We ran DD-r²SCAN on oxygen on the nitrogen site in sinoite (N2OSi2) (M_tot = 1 μ_B at q = 0, M_tot = 0 μ_B at q = -1, metastable state at q = -1) (remark: one charge is never the lowest (negative U); such barriers missed their lab check, and real ones can be far lower) and found that its Eb,n (classical, CC diagram, q = 0 before capture) is 0.18 eV and its Marcus barrier for electron capture in charge state 0 is 0.16 eV.
When gaseous Te(CF3)Cl (name: chloro(trifluoromethyl)tellurium) is calculated with G0W0@ωB97X-D3(BJ)//ωB97X-D3(BJ), the binding energy of occupied level 1, counted from the highest, with levels of like energy grouped is 9.1 eV.
We ran HSE06 on r²SCAN geometries on an O atom (bonded to 2 In and 1 Ga; 3.97 Å from the defect) at an O vacancy (charge 0; the missing O was bonded to 4 In; nearest metals In at 1.8 Å, In at 2.1 Å, In at 2.3 Å, In at 2.7 Å and Ga at 3.7 Å) in amorphous In-Ga-O with In:Ga = 2:1 (remark: such values missed their lab check; a learned potential made the glass) and found that its ¹⁷O QCC (C_Q) is 5.43 MHz.
When the etch step (*Ge)3Ge(NH2) + HCl(g) → (*Ge)2GeCl(NH2) + *GeH (HCl breaking the Ge-Ge back bond) on Ge(111) covered by 1 ML H (one per top Ge atom) (simulation cell with a 1.25 nm² cross-section parallel to the surface) is calculated with transition-state theory on HSE06-D3(BJ)//r²SCAN+rVV10 (remark: r2SCAN+rVV10 missed its lab check on barriers; a higher saddle may lie on the way), the log10(rate/s⁻¹) per free site, from the gas at 1 Torr and 25 °C is -20.7, the log10(rate/s⁻¹) per free site, from the gas at 1 Torr and 250 °C is -10.7, the log10(rate/s⁻¹) per free site, from the gas at 1 Torr and 600 °C is -5.3, the log10(k/s⁻¹) from the adsorbed state at 25 °C is -20.4, the log10(k/s⁻¹) from the adsorbed state at 250 °C is -6.0 and the log10(k/s⁻¹) from the adsorbed state at 600 °C is 1.7.
When an O atom (bonded to C, and to Hf of the surface; O-C 1.27 Å, O-surface Hf 2.20 Å) of intact adsorbed dicobalt hexacarbonyl tert-butylacetylene on clean m-HfO2(-111) (0.76 nm⁻² coverage) is calculated with r²SCAN ΔSCF on r²SCAN+rVV10 geometries (remark: its lab check passed, but had no case like this; at best metastable, as a reacted form is lower), the O 1s binding energy (referenced to the vacuum level of the adsorbate-free surface, calibrated to one measured line) is 536.47 eV, the O 1s BE shift from the substrate signal is 0.99 eV, the O 1s initial-state shift vs. the substrate line is 0.44 eV and the final-state (screening) contribution to the O 1s binding energy shift from the substrate line is 0.55 eV.
We ran DFT (LDA) on polar orthorhombic (Pca21) HfO2 with S on 1.56% of the anion sites (stress-free, Hf32O63S cell) (remark: not checked against measurements) and found that its tr(ε∞)/3 is 5.27.
We ran RPBE//rev-vdW-DF2 on CH3CH2OH(ad) on a Rh(111) slab preloaded with 1.9 C5H4Et groups per nm² (1.57 nm² of surface per periodic cell) (remark: the same calculation in rev-vdW-DF2 missed its lab check on clean surfaces) and found that its adsorption energy, with more negative values meaning stronger binding is 0.10 eV.
We ran LAK ΔSCF on r²SCAN geometries on an O atom (bonded to 2 Al at 1.84 to 1.88 Å and 2 W at 2.14 to 2.23 Å; 2.8 Å from the defect's centre; 1.7 Å into the amorphous Al2O3 from the electrode's outer plane) at H on O's site (1.5 Å into the amorphous Al2O3 from the electrode's outer plane) in a stack of a-Al2O3 between two W(110) contacts (6.2 extra O/nm²) (remark: atoms' shifts narrowly missed their lab check; one small model of the interface; the stack has a lower, rebuilt form; includes a wider rearrangement of the stack; atoms move off their sites; the shift's zero is unsure by a few tenths of an eV) and found that its O 1s CLS vs. the mean BE 3–5.5 Å from the metal in defect-free a-Al2O3 is -0.70 eV.
We ran r²SCAN on HSE06 geometries on the aluminum-lithium pair (Al_Zn–Li_Zn) in monoclinic GaInO4Zn (No. 10) (Ga and Zn ordered in rows, charge +1, spin 1/2, about C1 symmetry, nucleus: Al with 5 O at 1.80 to 2.09 Å, part of the defect, 4.14 Å from the atom with the most spin) and found that its e²qQ/h of ²⁷Al is 4.21 MHz and its atomic spin population (Voronoi partitioning) is 0.000 electrons.
When the aqueous oxidation of the Si-Ge bond of SiH3-GeH3 (a cluster model of SiGe) by ClO⁻ (3 further explicit waters, etchant at 1 mol/L, one-step oxidation) is calculated with r²SCAN-D4/SMD//B3LYP-D4 (remark: this method missed its lab check; only the oxidant's O transfer was searched, and its Cl transfer may be much faster; ωB97M-V's barriers for Ge and SiGe are far above those from measured etch rates), the activation free energy at 25 °C (largest rise from the reactants or any earlier minimum) is 31.8 kJ mol⁻¹ and the decadic logarithm of the Eyring–Polanyi rate per bond in s⁻¹ at 25 °C with etchant at 1 mol dm⁻³ is 7.2.
When the band of the symmetric Ga-O stretch of OH bonded to Ga (mixed with the Ga-O stretch of O bonded to Ga and Si; one mode per cell) at the reacting site before the step Ga-O-H* + HfCl4 → Ga-O-HfCl3* + HCl (earlier: GaMe3 binds at O-H and loses Me as CH4, then H2O replaces the grafted group's Me with OH, releasing CH4 (twice)) on (101) surface of α-cristobalite SiO2 with 4.9 Q³ silanols/nm² (cell covering 1.6 square nanometres) is calculated with rev-vdW-DF2, the average interatomic distance in the bonds that stretch is 1.824 Å.
We ran rev-vdW-DF2 on the H-transfer step from adsorbed CHCCCHCCHO to the Ir(100) surface, CHCCCHCCHO* → CHCCCHCCO* + H* (remark: this method missed its lab check) and found that its forward activation barrier from the adsorbed reactant is 0.66 eV.